Cr on S's site in free-standing monolayer 2H-MoS2 | HSE06 | most stable charge with Fermi level in mid gap 0.00 e | highest stable charge 1 e | lowest stable charge -1 e
Cr substitution at W paired with a neighbouring H adatom, free-standing 2D 2H-WSe<sub>2</sub> | HSE06 | most stable charge with Fermi level in mid gap 0.00 e | highest stable charge 0.00 e | lowest stable charge -1 e
substitutional defect Ti_S in an unsupported 2H-WS<sub>2</sub> sheet one monolayer thick | dielectric-dependent range-separated hybrid r2SCAN | most stable charge with Fermi level in mid gap 0.00 e | highest stable charge 1 e | lowest stable charge -1 e
Pd adatom defect in free-standing monolayer MoTe<sub>2</sub> (2H phase) | HSE06 | most stable charge with Fermi level in mid gap 0.00 e | only stable charge 0.00 e